Q: What does r2SCAN+rVV10 give for a (001)-oriented SrNbO3/P4mm-PbZr0.5Ti0.5O3/SrNbO3 heterostructure with NbO2-terminated electrodes under short-circuit boundary conditions (17 cation planes thick, ending in PbO, ordered alloy, cubic perovskite SrNbO3 strained to fit the film, abrupt single-domain model, planes counted from the interface that the polarization points away from) (remark: not checked against measurements)?
A: The out-of-plane polar cation-anion offset in cation plane 13 is 0.42 Å, the out-of-plane polar cation-anion offset in cation plane 14 is 0.28 Å, the out-of-plane polar cation-anion offset in cation plane 15 is 0.30 Å, the out-of-plane polar cation-anion offset in cation plane 16 is 0.14 Å and the out-of-plane polar cation-anion offset in cation plane 17 is 0.02 Å.